BLYP+D3 run on Al5P4Sb(100) slab (I-4, tetragonal), 17.7-Å-thick slab (remark: doubtful: it includes the strain energy of another functional's geometry) finished: E_surf = 1.6 J/m2
PBEsol run on Co3Sc2Zr(110) slab (P4/mmm, tetragonal), 8.8-Å-thick slab finished: E_surf = 1.8 J/m2